First-principles data

r2SCAN gives Nb3Mo2Ru (P4/mmm, #123) a resistivity at 300 K of 15.2 μΩ cm.
PBEsol predicts that CoCu8 (I4/mmm, #139) has a lowest optical phonon at the zone centre (negative if imaginary) of 153.6 cm⁻¹.
PBEsol predicts that KMg4As3 (P4/mmm) has a formation energy of -0.61 eV per atom.
r2SCAN gives Mg2STe (P3m1) (at 1 GPa) (remark: without LO-TO splitting) a highest zone-center phonon frequency of 358 cm⁻¹.
PBEsol+DMFT gives Ti3CuN2 (P63/mmc, #194) a largest lasting moment of a d shell in the paramagnet of 0.127 μB, a largest instantaneous moment of a d shell of 1.512 μB and a mass enhancement of the quasiparticles of 1.167.
MS1 predicts that CuScSe2 (P4/mmm, #123) has a density of states within about 0.2 eV of the Fermi level of 0.335 states/eV per atom and a mean Fermi velocity of 4.630 10⁵ m/s.
rev-vdW-DF2 gives FrNaCuPo2 (I-4m2, #119) (remark: doubtful: it includes the strain energy of another functional's geometry) a formation energy of -0.38 eV per atom.
r2SCAN gives ZrNb2Al (P4/mmm) a resistivity from phonons at 300 K (in the basal plane) of 50.26 μΩ cm, a resistivity from phonons at 300 K (along c) of 43.26 μΩ cm, an electron-phonon coupling constant λ of 0.957 and an electrons' mean free path at 300 K of 2.249 nm.
LDA gives L12 Pt3Cd a volume of 15.4 Å³ per atom.
rev-vdW-DF2 gives Ti2S (P63/mmc) (remark: without LO-TO splitting) a highest zone-center phonon frequency of 356 cm⁻¹.
LDA predicts that ScSbSe3 (P21/m, #11) (uniaxial [100] strain of -1%) has a volume of 24.9 Å³ per atom.
r2SCAN+SOC gives ordered Mg0.2Cd0.8Se0.2Te0.8 (Imm2, #44) a hole mass (harmonic mean over directions) of 0.232 m_e.